First-principles data

PbVO2H (space group P4/mmm) | r²SCAN+SOC (remark: not the ground state) | density of states within about 0.2 eV of the Fermi level 0.390 states/eV per atom | largest spin moment on one atom 1.802 μB | largest orbital moment on one atom, in size 0.007 μB
Ta₂Ru₂VN₅ (space group P6̄m2) | r²SCAN | density of states within about 0.2 eV of the Fermi level 0.616 states/eV per atom